{"formula": "MgRhSi", "sg": "Pnma", "case": "wavelength: 633, thickness: 10", "xc": "PBEsol", "volume-normalized absorption cross-section of a small spherical particle in water, averaged over λ = 400–700 nm [μm² per μm³]": 18.4, "volume-normalized absorption cross-section of a small spherical particle in water, averaged over λ = 700–1350 nm [μm² per μm³]": 5.6, "average interband ε2 from 800 to 2500 nm": 29.0}
{"formula": "LuNiGa4", "sg": "Cmcm", "case": "wavelength: 633, thickness: 10", "xc": "PBEsol", "volume-normalized absorption cross-section of a small spherical particle in water, averaged over λ = 400–700 nm [μm² per μm³]": 10.8, "volume-normalized absorption cross-section of a small spherical particle in water, averaged over λ = 700–1350 nm [μm² per μm³]": 3.6, "average interband ε2 from 800 to 2500 nm": 46.8}